Simulation summary

Calculations on a Zn atom (bonded to 4 O; 3.52 Å from the defect) at interstitial H (charge -1; as H on metal; nearest metals In at 1.9 Å, In at 2.1 Å, Ga at 3.1 Å, Ga at 3.1 Å and Zn at 3.4 Å) in low-density a-InGaZnO₄ (ρ = 5.24 g/cm³) with HSE06 on r²SCAN geometries (remark: such values missed their lab check; a learned potential made the glass; usually not the lowest form at this charge) yield a quadrupole coupling C_Q of ⁶⁷Zn of 21.4 MHz.
Calculations on the reaction CHCHCHCHC* + O* → CCHCHCHC* + OH* on Rh(111) with rev-vdW-DF2 (remark: this method missed its lab check) yield an activation barrier from the separately adsorbed reactants of 1.39 eV.
Calculations on a substrate-free Hf₀.₅Zr₀.₅O₂ film 3 cation layers thick, cut parallel to the (1̄11) plane of the monoclinic P21/c crystal (Hf and Zr in alternate planes, with 4 × (O replaced by 2 F) on each face per 44 Å² cell) with HSE06 on r²SCAN+rVV10 geometries (remark: not checked against measurements; the k-mesh can miss a band edge) yield an ionisation energy (mean of both faces) of 10.88 eV, an electron affinity (mean of both faces) of 4.84 eV and a calculated band gap (counting any surface states) of 6.05 eV.
Calculations on the gas-phase reaction TiF2(OH)2 → TiF2(OH) + OH with r²SCAN-D4//PBE0-D3(BJ) (remark: not checked against measurements) yield a bond dissociation enthalpy at 298 K of 460.4 kJ/mol.
Calculations on Ta((CH3)3CN)(CH3NCH2)(N(CH3)2)2 adsorbed on Al-terminated Al3Ta(110) with r²SCAN+rVV10//rev-vdW-DF2 (remark: the same calculation in rev-vdW-DF2 missed its lab check) yield a formation energy (against Ta(s), CH4(g), NH3(g) and H2(g)) of 6.12 eV.
Calculations on P21/c-phase Hf₀.₅Zr₀.₅O₂ with 6.25% of cation sites Ga, 6.25% of cation sites Sc and 3.12% of O sites vacant to compensate charge (stress-free, one quasi-random Hf14Zr14Ga2Sc2O62 cell) with LDA (remark: not checked against measurements; a more distorted form of the stress-free polar phase is lower) yield an energy relative to the polar Pca21 phase of -40.3 meV per formula unit.
With r²SCAN ΔSCF on r²SCAN+rVV10 geometries, we obtain for an N atom (in C2H7AlN; bonded to 2 H and Al; accepting an H bond from O) of the adsorbed product of the step O-AlEt2* + NH3 → O-AlEt(NH2)* + C2H6 (earlier: AlEt3 monomer binds at O-H and loses Et as C2H6) on (101) face of alpha-cristobalite SiO₂ carrying 4.9 hydroxyls per square nanometre as single silanols (coverage 0.61 per nm²) (remark: not checked against measurements; the product may have lower forms) a core-level N 1s binding-energy shift (relative to N bonded to 3 H in gaseous NH3) of -1.63 eV, an initial-state part of the N 1s shift (relative to N bonded to 3 H in gaseous NH3) of 0.13 eV and a final-state (screening) part of the N 1s shift (relative to N bonded to 3 H in gaseous NH3) of -1.76 eV.
Calculations on Hf₂NiP (P2₁/m) (r2SCAN structure, axes b < a < c) with r²SCAN + Boltzmann transport with a constant mean free path (remark: not checked against measurements) yield a transverse orbital magnetoresistance Δρ/ρ (averaged over three axes, with field times mean free path at 100 T nm) of 1.8 %, a transverse orbital magnetoresistance Δρ/ρ (averaged over three axes, with field times mean free path at 1000 T nm) of 49 %, a longitudinal orbital magnetoresistance Δρ/ρ (averaged over three axes, with field times mean free path at 100 T nm) of 0.84 % and a longitudinal orbital magnetoresistance Δρ/ρ (averaged over three axes, with field times mean free path at 1000 T nm) of 20 %.
With transition-state theory on r²SCAN+rVV10, we obtain for a single Au adatom on a pseudomorphic Au monolayer on Ru(0001) (remark: not checked against measurements; the added element's arrangement is assumed) a rate per path of hopping in the easiest direction (25 °C) of 3.8e+10 s⁻¹.
Calculations on the Al + Hg system (two neutral atoms in free space) (lowest electronic state found, relative to the separate atoms) with scalar-relativistic PBE0 (remark: not checked against measurements) yield an interaction energy (0.25 Å apart) of 9755.9 eV, an interaction energy (0.3 Å apart) of 6259.0 eV, an interaction energy (0.35 Å apart) of 4221.4 eV, an interaction energy (0.4 Å apart) of 2949.4 eV, an interaction energy (0.45 Å apart) of 2105.9 eV and an interaction energy (0.5 Å apart) of 1529.8 eV.
With transition-state theory on ωB97M-V//r²SCAN+rVV10, we obtain for 1,3-diisopropylimidazol-2-ylidene adsorbed on amorphous Al2O3 with 7.2 OH per nm² (2.22 nm² cell) (remark: not checked against measurements; one patch of a glass that a learned potential made; the slab has a lower form) a Arrhenius activation energy of molecular desorption (250 °C) of 2.00 eV, a log10 of the rate constant of molecular desorption in s⁻¹ (150 °C) of -4.8, a log10 of the rate constant of molecular desorption in s⁻¹ (250 °C) of -0.3, a log10 of the rate constant of molecular desorption in s⁻¹ (350 °C) of 2.8 and a log10 of the rate constant of molecular desorption in s⁻¹ (450 °C) of 5.0.
With ωB97M-V/C-PCM//B3LYP-D4, we obtain for the aqueous cleavage of the Si-O bond of Si(CH2SiH3)(OH)2-OSiH3 (a cluster model of a low-k film or a silane's monolayer) by water (3 further explicit waters, in pure water, associative path) (remark: this method missed its lab check) a Gibbs energy of the reactant complex relative to the separated reactants (25 °C) of 12.1 kJ/mol, a Gibbs energy of the intermediate relative to the separated reactants (adduct, 25 °C) of 108.2 kJ/mol and a Gibbs energy of the product complex relative to the separated reactants (25 °C) of 29.9 kJ/mol.
Calculations on aqueous-phase OH⁻-induced Zn–O cleavage of Zn(OH)(H₂O)₂–OIn(OH)₂(H₂O) (a cluster representing an oxide of In, Ga, Zn or Sn, such as IGZO or ITO) (3 further explicit waters, etchant at 1 mol/L, hydrolysis) with PBE0-D3(BJ)/SMD//B3LYP-D4 (remark: this method missed its lab check; the metal has fewer neighbors than in many solids, so may react far more easily than its film; the metal may hold too few waters; ωB97M-V's barriers on metals are below measured ones; forms with a further bridge, which can be much lower, were left out) yield a Gibbs energy barrier at 25 °C (largest rise from the reactants or any minimum reached first) of 45.3 kJ/mol and a log10 of the Eyring rate per bond in s⁻¹ (25 °C, 1 mol/L of etchant) of 4.9.
With rev-vdW-DF2//r²SCAN+rVV10, we obtain for the reaction O-H* + MoO2(acac)2 → O-MoO(OH)(acac)2* (MoO2(acac)2 = bis(acetylacetonato)dioxomolybdenum) on β-Si3N4(0001) with 6.0 OH and 6.0 NH per nm² (1.50 nm² cell) (remark: not checked against measurements; the slab has a lower form) a reaction energy (from the separated reactants to the adsorbed products) of -0.49 eV.
Calculations on Al migration by the interstitial mechanism in C (Fd-3m) (path: the lowest for long-range travel, charge +1) with HSE06 (remark: the same calculation in r2SCAN missed its lab check) yield a migration volume (positive if pressure raises the barrier) of 1.2 Å³, a slope of the migration barrier with tensile biaxial strain in the (001) plane (minimum over orientations) of -99 meV/%, a slope of the migration barrier with tensile biaxial strain in the (001) plane (maximum over orientations) of -45 meV/%, a slope of the migration barrier with tensile strain under uniaxial stress along [110] (minimum over orientations) of -370 meV/% and a slope of the migration barrier with tensile strain under uniaxial stress along [110] (maximum over orientations) of 272 meV/%.
With r²SCAN+rVV10, we obtain for the reaction C4H12NOSi* + H2 → C4H13NOSi + H* at a full inhibitor layer of bis(dimethylamino)dimethylsilane (bound by SiMe2(NMe2)2 + H* → SiC4H12N* + C2H7N; 1.4 per nm²) on Cu2O(100) with 5.6 bridging OH per nm² (a model of copper's native oxide) (1.43 nm² cell) (remark: this method missed its lab check on layers' densities and losses) an activation barrier (from the adsorbed state) of 0.91 eV, a transition-state energy (relative to the separated reactants) of 0.84 eV, a reaction energy (from the separated reactants to the adsorbed products) of 0.71 eV, a reaction energy (from the separated reactants to the separated products) of 0.91 eV and a desorption energy of the gaseous product of 0.20 eV.
Calculations on the reaction Ti(CH3CH(CH3)OH)(CH3CH(CH3)O)2(NH2)* → Ti(CH3CH(CH3)O)2(NH2)* + CH3CH(CH3)OH* on N/Ti-terminated TiN(100) with RPBE//rev-vdW-DF2 yield an activation barrier from the adsorbed reactant of 0.36 eV.
With HSE06 on r²SCAN geometries, we obtain for a Zn atom (with a share of the trapped electrons; neighbours O at 1.92, 2.04 and 2.10 Å; nearest metal In at 2.52 Å; 4.68 Å from the defect) at an O vacancy holding one H (charge -1; as H on metal; the missing O was bonded to 1 In, 1 Ga and 2 Zn; nearest metals Ga at 1.5 Å, Zn at 1.9 Å, Zn at 2.6 Å, In at 2.7 Å and Ga at 3.6 Å) in amorphous In-Ga-Zn-O (In:Ga:Zn = 1:3:2) (remark: such values missed their lab check; a learned potential made the glass; it may ionize in a larger cell; metals trap two of the electrons, and in HSE06 such forms are almost never as stable as charge +1) a quadrupole coupling C_Q of ⁶⁷Zn of -22.8 MHz and a field-gradient asymmetry η of 0.75.
With PBE0-D3(BJ)//ωB97X-D3(BJ), we obtain for the gas-phase dissociative electron attachment e⁻ + BH(NEtMe) → BH⁻ + NEtMe (remark: not checked against measurements) a thermochemical threshold energy at 0 K of 4.47 eV.
Calculations on gaseous SbOBr (name: bromooxoantimony) with B2GP-PLYP-D3(BJ)//ωB97X-D3(BJ) (remark: not checked against measurements) yield a vertical ionization energy of 10.31 eV, an adiabatic ionization energy of 9.95 eV, a vertical electron affinity of 1.64 eV, an adiabatic electron affinity of 1.93 eV and an anion vertical detachment energy of 1.97 eV.
Calculations on the aqueous conversion of [Zn(C7H6N2)(H2O)5]²⁺ (octahedral, singlet, ligand bound by 1 ring N, protonated at ring N) to [Zn(C7H6N2)(H2O)3]²⁺ (tetrahedral, singlet, ligand bound by 1 ring N, protonated at ring N) (balanced by liquid water; ligand, in any protonation state: benzimidazole) with PBE0-D3(BJ)/SMD//B3LYP-D4 with no outer waters (remark: not checked against measurements) yield a standard Gibbs energy change at 25 °C of 10.4 kJ/mol.
With r²SCAN on r²SCAN+rVV10 geometries, we obtain for an O atom (in ClMoO2; bonded to Mo) of the adsorbed product of the step O-H* + MoO2Cl2 → O-MoO2Cl* + HCl on OH-covered β-Ga₂O₃(010) (terminal hydroxyl density 5.8 nm⁻², bridging hydroxyl density 5.8 nm⁻²) (coverage 0.73 per nm²) (remark: the product may have lower forms) a Bader charge of O (ground state) of -0.77 e, a Bader charge of O (with the core hole, counting its charge) of -0.52 e and an adsorbate's gain of Bader electrons with the core hole (which overstates the charge transfer) of 0.39.
Calculations on BaSn3 (P63/mmc) (r2SCAN structure) with r²SCAN + Boltzmann transport with a constant relaxation time (remark: this method missed its lab check on Hall coefficients for a constant mean free path; so anisotropic that a polycrystal's value can lie far from the mean) yield an ordinary weak-field Hall coefficient at 295 K (negative if electron-like) (field along a) of -0.506 ×10⁻¹⁰ m³/C, an ordinary weak-field Hall coefficient at 295 K (negative if electron-like) (field along c) of -25.5 ×10⁻¹⁰ m³/C and an ordinary weak-field Hall coefficient at 295 K (negative if electron-like) (averaged over directions) of -8.82 ×10⁻¹⁰ m³/C.
With r2SCAN, we obtain for N on Se's site next to P on Se's site in 2H-WSe2 (P63/mmc) (2H polytype, at the measured lattice, charge 0) (remark: such values missed their lab check, which had only other elements) an initial-state Se 3d binding-energy shift from the perfect crystal (one atom 4.4 Å from the defect's centre, the higher in value of 2 sorts there) of -0.02 eV, an initial-state Se 3d binding-energy shift from the perfect crystal (one atom 4.9 Å from the defect's centre) of -0.05 eV and an initial-state Se 3d binding-energy shift from the perfect crystal (one atom 5.2 Å from the defect's centre) of -0.12 eV.
Calculations on the reaction NH2(g) + H* → NH3(g) (abstraction by a radical) at a surface Si atom on hydrogen-covered (0001) surface of 4H-SiC (0.98 nm² cell) with HSE06-D3(BJ)//r²SCAN+rVV10 (remark: r2SCAN+rVV10 missed its lab check on barriers) yield an activation barrier (from the adsorbed state) of 0.03 eV, a transition-state energy (relative to the separated reactants) of -0.10 eV, a reverse barrier (from the adsorbed products) of 0.96 eV and an overall barrier (largest rise from any state to a later one, desorption included) of 0.15 eV.
With ωB97M-V//ωB97X-D3(BJ), we obtain for gaseous InMe2(CH2tBu) (name: dimethyl(neopentyl)indium) (remark: not checked against measurements) a vertical ionization energy of 8.57 eV, an adiabatic ionization energy of 7.57 eV, an adiabatic electron affinity of 0.28 eV and an anion vertical detachment energy of 1.02 eV.
Calculations on the gas-phase reaction SiCl3(CH2CH2CH3) + Si(NH2)4 → Si(NH2)3(NHSiCl2(CH2CH2CH3)) + HCl (second reactant: a molecular model of an amino group; surface modeled: silicon nitride) with PW6B95-D3(BJ)//ωB97X-D3(BJ) (remark: not checked against measurements) yield a reaction enthalpy at 298 K of 4.8 kJ/mol.
With RPBE//rev-vdW-DF2, we obtain for AlF₃(a) → AlF₂(a) + F(a) on the Mo(110) facet (remark: this method puts whole depositions too far uphill) a reaction energy (each species adsorbed separately) of 0.48 eV.
With transition-state theory with Eckart tunneling on CCSD(T)//ωB97X-D3(BJ), we obtain for the gas-phase ligand exchange WF6 + BCl3 → WClF5 + BCl2F (remark: not checked against measurements; its basis overbinds saddles with such heavy atoms, so the barrier is probably too low) a log10 of the rate constant in cm³ molecule⁻¹ s⁻¹ (100 °C, high-pressure limit) of -24.9, a log10 of the rate constant in cm³ molecule⁻¹ s⁻¹ (200 °C, high-pressure limit) of -22.6, a log10 of the rate constant in cm³ molecule⁻¹ s⁻¹ (300 °C, high-pressure limit) of -21.0 and a log10 of the rate constant in cm³ molecule⁻¹ s⁻¹ (400 °C, high-pressure limit) of -19.9.
With ωB97M-V//ωB97X-D3(BJ), we obtain for the gas-phase dissociation TiCpCl3 → TiCpCl2 + Cl (remark: not checked against measurements) a bond dissociation energy at 0 K of 3.39 eV.
Calculations on a C atom (bonded to 2 C and 2 Co) of intact adsorbed dicobalt hexacarbonyl tert-butylacetylene on clean RuAl(110) slab (coverage 1.00 per nm²) with r²SCAN ΔSCF on r²SCAN+rVV10 geometries (remark: its lab check passed, but had no case like this; at best metastable, as a reacted form is lower) yield a core-level C 1s binding energy (from the Fermi level, calibrated to one measured line) of 283.68 eV.
With ωB97M-V/SMD//B3LYP-D4, we obtain for the aqueous cleavage of the Si-O bond of Si(OPO(OH)2)(OSiH3)2-OSiH3 (a cluster model of SiO2) by water (3 further explicit waters, in pure water, associative path) (remark: this method missed its lab check; the change with temperature is unreliable) a Gibbs energy barrier at 80 °C (largest rise from the reactants or any minimum reached first) of 62.6 kJ/mol, a log10 of the Eyring rate per bond in s⁻¹ (80 °C, in pure water) of 3.6, a Gibbs energy barrier at 160 °C (largest rise from the reactants or any minimum reached first) of 69.4 kJ/mol and a log10 of the Eyring rate per bond in s⁻¹ (160 °C, in pure water) of 4.6.